Calculated properties

r2SCAN meta-GGA gives ScTi<sub>4</sub>C<sub>4</sub>O (space group I4/m) a shear modulus of 187 GPa and a Young's modulus of 444 GPa.